formula; space group; method; remark; formation energy [eV atom⁻¹]
rhombohedral Al6BSb7; #160; PET-OMat-S (machine-learned potential); -; 0.01
orthorhombic ordered W0.75Mo0.25SeTe; #25; HSE06; doubtful: it includes the strain energy of another functional's geometry; -0.40